## gas-phase dissociative ionization e⁻ + SnMeI → SnMe⁺ + I + 2 e⁻
r2SCAN-D4//ωB97X-D3(BJ) results
remark: not checked against measurements
thermochemical threshold energy at 0 K: 9.71 eV

## gas-phase EI fragmentation pathway CHF2CN + e⁻ → CF2CN + H⁺ + 2e⁻, parent molecule: difluoroacetonitrile
B2GP-PLYP-D3(BJ)//ωB97X-D3(BJ) results
remark: this method's mean absolute error is over its lab check's limit
thermochemical threshold energy at 0 K: 17.63 eV

## the gas-phase dissociative electron attachment e⁻ + MoOBr → MoBr + O⁻
B2GP-PLYP-D3(BJ)//ωB97X-D3(BJ) results
remark: not checked against measurements
thermochemical threshold energy at 0 K: 4.97 eV

## gas-phase ion-pair formation e⁻ + AlH3(thf) → AlH2(thf)⁺ + H⁻ + e⁻, thf: tetrahydrofuran
B2GP-PLYP-D3(BJ)//ωB97X-D3(BJ) results
remark: not checked against measurements
thermochemical threshold energy at 0 K: 8.04 eV

## the gas-phase dissociative electron attachment e⁻ + RuI4 → RuI3⁻ + I
PBE0-D3(BJ)//ωB97X-D3(BJ) results
remark: not checked against measurements
thermochemical threshold energy at 0 K: -1.90 eV

## gas-phase dissociative electron attachment e⁻ + LaMe2(OH) → LaMe(OH)⁻ + CH3
PBE0-D3(BJ)//ωB97X-D3(BJ) results
remark: not checked against measurements
thermochemical threshold energy at 0 K: 1.92 eV

## gas-phase dissociative electron attachment e⁻ + InMeCl2 → InMeCl⁻ + Cl
CCSD(T)//ωB97X-D3(BJ) results
remark: not checked against measurements
thermochemical threshold energy at 0 K: 1.77 eV

## gas-phase dissociative ionization e⁻ + PEt → P⁺ + C2H5 + 2 e⁻
B2GP-PLYP-D3(BJ)//ωB97X-D3(BJ) results
remark: not checked against measurements
thermochemical threshold energy at 0 K: 12.88 eV

## the gas-phase dissociative electron attachment e⁻ + CF3COF → CF3CO + F⁻, parent molecule: trifluoroacetyl fluoride
CCSD(T)//ωB97X-D3(BJ) results
remark: not checked against measurements
thermochemical threshold energy at 0 K: 1.71 eV

## gas-phase dissociative electron attachment e⁻ + SiMeI2 → SiMeI⁻ + I
PBE0-D3(BJ)//ωB97X-D3(BJ) results
remark: not checked against measurements
thermochemical threshold energy at 0 K: 0.89 eV

## dissociative electron ionisation of isolated Sc(OH)2 (products: Sc(OH), OH⁺, 2 e⁻)
r2SCAN-D4//ωB97X-D3(BJ) results
remark: not checked against measurements
thermochemical threshold energy at 0 K: 18.21 eV

## F atom elimination from RuF2(NH2) upon gas-phase electron capture to leave the RuF(NH2)⁻ anion
CCSD(T)//ωB97X-D3(BJ) results
remark: not checked against measurements; a ground state's spin is unsure
thermochemical threshold energy at 0 K: 2.25 eV

## gas-phase dissociative electron attachment e⁻ + Pt(MeCp)Me → PtMe + MeCp⁻
B2GP-PLYP-D3(BJ)//ωB97X-D3(BJ) results
remark: not checked against measurements; a ground state's spin is unsure
thermochemical threshold energy at 0 K: 1.07 eV

## gas-phase dissociative electron attachment e⁻ + nPrNH2 → CH3CH2CHNH2⁻ + H, parent molecule: propylamine
PBE0-D3(BJ)//ωB97X-D3(BJ) results
remark: not checked against measurements
thermochemical threshold energy at 0 K: 4.16 eV

## gas-phase dissociative ionization e⁻ + SnH2(iPr) → SnH2⁺ (as loosely held pieces) + iPr + 2 e⁻
r2SCAN-D4//ωB97X-D3(BJ) results
remark: not checked against measurements
thermochemical threshold energy at 0 K: 9.15 eV

## dissociative ionization of gas-phase C2H5Br by electron impact to give CH3CHBr⁺ + H + 2e⁻, parent molecule: bromoethane
CCSD(T)//ωB97X-D3(BJ) results
thermochemical threshold energy at 0 K: 11.97 eV